Calculations on ordered In0.75Al0.25Sb0.5As0.5 in Pmm2 with r2SCAN+SOC yield a mixing enthalpy with respect to Pmm2 In3AlAs4 and Pmm2 In3AlSb4 of 25.87 meV per atom.
Calculations on In3AlSbAs3 in Pm with rev-vdW-DF2 (remark: doubtful: it includes the strain energy of another functional's geometry) yield a mixing enthalpy with respect to Pmm2 In3AlAs4 and Pmm2 In3AlSb4 of 12.87 meV per atom.